CeN (Fm-3m); r2SCAN; density: 7.81 g/cm³; cohesive energy: 6.08 eV/atom; states at Fermi level: 0.884 per eV per atom; vs lab value: density 8.09 g/cm³ (cubic, theoretical), cohesive energy 293 kcal/mol (six-coordinate structure)